Computed values

The (10-10) surface of InTeS2 (R-3m) (6.5 Å film) was studied in DFT-PBEsol, where its theoretical Eg equals 0.00 eV.
a Cu₂V(101̄0) slab (No. 191) (film 14.3 angstroms in thickness) was studied in DFT-HSE06, where its theoretical Eg equals 0.00 eV.